We ran HSE06 on r2SCAN geometries on a Zn atom (bonded to 4 O at 1.98 to 2.15 Å) in amorphous indium-zinc oxide (1:3 In:Zn) (quenched structure 1, no defects) (remark: such values missed their lab check; a learned potential made the glass) and found that its electric quadrupole interaction constant C_Q(⁶⁷Zn) is 17.2 MHz.
We ran r2SCAN on a Zn atom (bonded to 4 O; 1.90 Å from the defect) at an O vacancy holding one H (charge -1; as H on metal; the missing O was bonded to 1 In, 1 Ga and 2 Zn; nearest metals Zn at 1.9 Å, Ga at 1.9 Å, In at 2.2 Å, Zn at 2.3 Å and Zn at 3.4 Å) in a-In–Ga–Zn–O with cation ratio In:Ga:Zn = 5:1:6 (remark: such values missed their lab check; a learned potential made the glass; it may ionize in a larger cell; metals trap two of the electrons, and in HSE06 such forms are almost never as stable as charge +1; the sign means little, as η is near 1) and found that its electric quadrupole interaction constant C_Q(⁶⁷Zn) is 35.0 MHz and its electric-field-gradient (EFG) asymmetry η is 0.95.
When a Zn atom (bonded to 5 O; 3.60 Å from the defect) at interstitial H (charge -1; as H on metal; nearest metals Zn at 1.8 Å, In at 2.0 Å, In at 2.4 Å, Ga at 2.7 Å and Ga at 2.7 Å) in amorphous InGaZnO4 (cooled at 3 K/ps) is calculated with LAK on r2SCAN geometries (remark: such values missed their lab check; a learned potential made the glass; usually not the lowest form at this charge), the electric quadrupole interaction constant C_Q(⁶⁷Zn) is -17.2 MHz.
When a Zn atom (bonded to 4 O; 2.90 Å from the defect) at interstitial H (charge -1; as H on metal; nearest metals Zn at 1.7 Å, In at 2.0 Å, Ga at 2.9 Å, Zn at 2.9 Å and Zn at 3.2 Å) in a-In–Ga–Zn–O with cation ratio In:Ga:Zn = 3:1:2 is calculated with HSE06 on r2SCAN geometries (remark: such values missed their lab check; a learned potential made the glass; usually not the lowest form at this charge), the electric quadrupole interaction constant C_Q(⁶⁷Zn) is -20.4 MHz.
We ran LAK on r2SCAN geometries on a Zn atom (bonded to 4 O; 3.19 Å from the defect) at an O vacancy holding one H (charge +1; as H on metal; the missing O was bonded to 1 In and 2 Zn; nearest metals Zn at 1.9 Å, In at 2.1 Å, Zn at 2.4 Å, Zn at 3.0 Å and Zn at 3.0 Å) in a-In–Ga–Zn–O with cation ratio In:Ga:Zn = 1:3:6 (remark: such values missed their lab check; a learned potential made the glass) and found that its electric quadrupole interaction constant C_Q(⁶⁷Zn) is -20.9 MHz.
We ran LAK on r2SCAN geometries on a Zn atom (bonded to 4 O and 1 H; to 4 O without the defect; 1.85 Å from the defect) at an O vacancy holding two H (charge +2; as one H on metal and a hydroxyl; the missing O was bonded to 1 In, 1 Ga and 1 Zn; nearest metals Ga at 1.8 Å, Zn at 2.1 Å, In at 2.1 Å, Ga at 3.0 Å and Zn at 3.6 Å) in amorphous In-Ga-Zn oxide (In:Ga:Zn = 2:1:1) (remark: such values missed their lab check; a learned potential made the glass; includes a lasting rearrangement of the glass) and found that its electric quadrupole interaction constant C_Q(⁶⁷Zn) is 37.5 MHz.
When a Zn atom (bonded to 4 O at 1.93 to 2.06 Å) (the lower in coupling of 2 such) in amorphous gallium-zinc oxide (1:5 Ga:Zn) (quenched structure 1, no defects) is calculated with r2SCAN with semicore states (remark: such values missed their lab check; a learned potential made the glass), the electric quadrupole interaction constant C_Q(⁶⁷Zn) is -15.7 MHz.
We ran r2SCAN on a Zn atom (bonded to 4 O at 1.87 to 2.03 Å) in a-In–Ga–Zn–O with cation ratio In:Ga:Zn = 1:3:2 (quenched structure 5, no defects) (remark: such values missed their lab check; a learned potential made the glass) and found that its electric quadrupole interaction constant C_Q(⁶⁷Zn) is -16.5 MHz and its electric-field-gradient (EFG) asymmetry η is 0.56.